Simulation summary

We ran r2SCAN on Ba₂ZnGa₅ (Cmcm) and found that its Vzz at the Zn nucleus is 9.13 ×10²¹ V/m², its (Vxx − Vyy)/Vzz at the Zn site is 0.86, its abs(CQ) for Zn is 26.9 MHz and its highest-frequency Zn NQR line is 7.28 MHz.
When CdGe(PO₄)₂ (C2/m) is calculated with r2SCAN, the Vzz at the P nucleus is -3.10 ×10²¹ V/m² and the (Vxx − Vyy)/Vzz at the P site is 0.06.
When Rb₂NaNbS₄ (P1̄) is calculated with r2SCAN+rVV10, the Vzz at the Na nucleus is -0.40 ×10²¹ V/m², the (Vxx − Vyy)/Vzz at the Na site is 0.71, the abs(CQ) for Na is 1.02 MHz, the highest-frequency Na NQR line is 0.548 MHz, the Vzz at the Nb nucleus is 2.44 ×10²¹ V/m² and the (Vxx − Vyy)/Vzz at the Nb site is 0.65.
When C₁₂H₈N₂O₄Se (C2/c) is calculated with r2SCAN+rVV10, the Vzz at the N nucleus is -2.42 ×10²¹ V/m², the (Vxx − Vyy)/Vzz at the N site is 0.23, the abs(CQ) for N is 1.20 MHz, the highest-frequency N NQR line is 0.967 MHz, the Vzz at the Se nucleus is -52.2 ×10²¹ V/m² and the (Vxx − Vyy)/Vzz at the Se site is 0.65.